CaMo13P9 (P-6m2, #187) / r2SCAN / average volume of calcium atoms by Bader partitioning 11.7 Å^3 / average volume of molybdenum atoms by Bader partitioning 14.2 Å^3 / average volume of phosphorus atoms by Bader partitioning 15.6 Å^3
Li3Cr4O8 (R-3m, #166) / r2SCAN+U / mean atomic volume 9.3 Å^3/atom